First-principles data

compound; symmetry; method; result; experiment
GdCoIr2B2; P6222; DFT-r2SCAN; "density 13.54 g/cm3; E_compound − E_competing phases 48 meV per atom; crystal binding energy relative to isolated atoms 6.53 eV atom⁻¹; D(EF) 0.25 per eV per atom"; -
Ba2Ni2O5; C2; DFT-r2SCAN; "density 6.28 g/cm3; E_compound − E_competing phases 98 meV per atom; crystal binding energy relative to isolated atoms 4.97 eV atom⁻¹"; -
NdDyMg2; P4/mmm; DFT-r2SCAN; "density 5.22 g/cm3; E_compound − E_competing phases 6 meV per atom; D(EF) 1.19 per eV per atom"; -
LiBPO4F; Cc; DFT-r2SCAN; "density 2.48 g/cm3; E_compound − E_competing phases 28 meV per atom; crystal binding energy relative to isolated atoms 5.55 eV atom⁻¹"; -
La3Co2Ta2O12; P1; DFT-PBE; "density 7.18 g/cm3; E_compound − E_competing phases 129 meV per atom; crystal binding energy relative to isolated atoms 6.64 eV atom⁻¹; D(EF) 0.40 per eV per atom"; -
Mo2Be10C7; R-3m; DFT-r2SCAN; "density 4.31 g/cm3; E_compound − E_competing phases 19 meV per atom; crystal binding energy relative to isolated atoms 5.64 eV atom⁻¹; D(EF) 0.08 per eV per atom"; -
LiYTe2; R-3m; r2SCAN+rVV10; "density 5.11 g/cm3; E_compound − E_competing phases -38 meV per atom"; -
NiBe9; R3m; DFT-r2SCAN; "density 2.78 g/cm3; E_compound − E_competing phases 146 meV per atom; crystal binding energy relative to isolated atoms 3.89 eV atom⁻¹; D(EF) 0.26 per eV per atom"; -
PaCo2Si2; I4/mmm; DFT-PBE; "density 9.07 g/cm3; E_compound − E_competing phases -87 meV per atom; crystal binding energy relative to isolated atoms 5.98 eV atom⁻¹; D(EF) 0.87 per eV per atom"; -
LiCaBi; Pnma; DFT-PBE; "density 5.37 g/cm3; E_compound − E_competing phases -99 meV per atom; crystal binding energy relative to isolated atoms 2.84 eV atom⁻¹"; -
Mg2B2O5; P-1; DFT-PBE; "density 2.82 g/cm3; E_compound − E_competing phases -18 meV per atom; crystal binding energy relative to isolated atoms 6.08 eV atom⁻¹"; density 2.92 g/cm³ (triclinic)
LiBaAs3P4; P-1; DFT-r2SCAN; "density 3.40 g/cm3; E_compound − E_competing phases 40 meV per atom; crystal binding energy relative to isolated atoms 3.36 eV atom⁻¹"; -
Ti2SeS3; Pm; r2SCAN+rVV10; "density 3.74 g/cm3; E_compound − E_competing phases 2 meV per atom; crystal binding energy relative to isolated atoms 5.09 eV atom⁻¹"; -
Pb5O2F6; P1; DFT-PBE; "density 6.79 g/cm3; E_compound − E_competing phases 43 meV per atom; crystal binding energy relative to isolated atoms 4.09 eV atom⁻¹"; -
matlockite (PbClF); -; r2SCAN+rVV10; "density 7.24 g/cm3; E_compound − E_competing phases -47 meV per atom; crystal binding energy relative to isolated atoms 3.86 eV atom⁻¹"; density 7.12 g/cm³ (matlockite, specific gravity)
PrAlSi; I41md; DFT-PBE; "density 4.91 g/cm3; E_compound − E_competing phases -80 meV per atom; D(EF) 0.07 per eV per atom"; -
HgAl2PoTe3; Cm; r2SCAN+rVV10; "density 6.11 g/cm3; crystal binding energy relative to isolated atoms 2.95 eV atom⁻¹"; -
Sr2MnUO6; P21/c; DFT-r2SCAN; "density 6.63 g/cm3; E_compound − E_competing phases 21 meV per atom; crystal binding energy relative to isolated atoms 6.04 eV atom⁻¹"; density 6.6 g/cm³ (distorted perovskite, from lattice constant, X-ray)
Heusler Co2NbAl; Fm-3m; DFT-PBE; "density 7.45 g/cm3; E_compound − E_competing phases -43 meV per atom; crystal binding energy relative to isolated atoms 5.55 eV atom⁻¹; D(EF) 0.25 per eV per atom"; -
CsSi2O3N; Imma; r2SCAN+rVV10; "density 3.76 g/cm3; E_compound − E_competing phases 23 meV per atom; crystal binding energy relative to isolated atoms 5.85 eV atom⁻¹"; -
Ag3SbS4; I-42m; r2SCAN+rVV10; "density 5.00 g/cm3; crystal binding energy relative to isolated atoms 3.23 eV atom⁻¹"; -
AlB3O6; I41md; DFT-PBE; "density 0.67 g/cm3; E_compound − E_competing phases 147 meV per atom; crystal binding energy relative to isolated atoms 6.49 eV atom⁻¹"; -
AgP2O6; P21; DFT-r2SCAN; "density 2.97 g/cm3; E_compound − E_competing phases 46 meV per atom; crystal binding energy relative to isolated atoms 4.72 eV atom⁻¹"; -
LiScZrO4; P4322; DFT-r2SCAN; "density 4.00 g/cm3; E_compound − E_competing phases 25 meV per atom; crystal binding energy relative to isolated atoms 6.67 eV atom⁻¹"; -